At the WC level, Ga1 In1 O6 Y2 in No. 187 (+1% strain applied along the [1$\bar{1}$00] axis) shows a conduction-band effective mass of 0.37 m_0.

At the optB88-vdW level, Li1 O3 Ta1 in No. 127 shows a conduction-band effective mass of 0.46 m_0.

According to WC, Ca1 O6 Sn2 Sr1 in No. 123 has a conduction-band effective mass of 0.19 m_0.

At the r²SCAN level, Mg2Hg2STe3 in Pmm2 shows a conduction-band effective mass of 0.11 m_0.

At the GGA-PBE level, Ba1 Ca1 O6 Ti2 in No. 44 shows a conduction-band effective mass of 0.92 m_0.

According to GGA-PBEsol, Al2 O5 Zr1 in No. 63 (ε$_{biax}$ = +3% in the (001) plane, all other strains zero) has a conduction-band effective mass of 0.45 m_0.

According to PBE+D3, Cl4 In1 Na1 in No. 12 has a conduction-band effective mass of 0.53 m_0.

According to revPBE, a nanosheet of Ge1 S1 (both in-plane lattice constants changed by +2.4%) has a conduction-band effective mass of 1.15 m_0.

At the GGA-PBE level, Ba1 Hf2 O6 Sr1 in No. 123 shows a conduction-band effective mass of 0.46 m_0.

At the r²SCAN level, Sr3HfTi2O9 in P4/mmm (at 5 GPa) shows a conduction-band effective mass of 0.65 m_0.

At the PBE+D3 level, Al4 S1 Se1 Te2 in No. 156 shows a conduction-band effective mass of 0.45 m_0.

At the GGA-PBEsol level, Al2 F9 In1 in No. 123 (at a pressure of 1.5 GPa) shows a conduction-band effective mass of 0.65 m_0.